Hf2Ti3GeO12 [P-1]; HSE06, on the structure from r2SCAN, of the electrons alone, at long wavelengths; refractive index in HSE06: 2.230; birefringence in HSE06: 0.121
HgZnSi2As3P [P1]; HSE06, on the structure from r2SCANh, of the electrons alone, at long wavelengths; refractive index in HSE06: 3.347; birefringence in HSE06: 0.033